DFT results

Ir [Fm-3m], dissolved Y by PBEsol on r2SCAN geometries (remark: the same calculation in r2SCAN missed its lab check on differences between solutes) -> equilibrium activation energy of diffusion by vacancies, from its most stable site 4.08 eV
hexagonal hafnium metal [P6_3/mmc], dissolved Y by RPBE on r2SCAN geometries (remark: the same calculation in r2SCAN missed its lab check on differences between solutes) -> equilibrium activation energy of diffusion by vacancies, from its most stable site 3.06 eV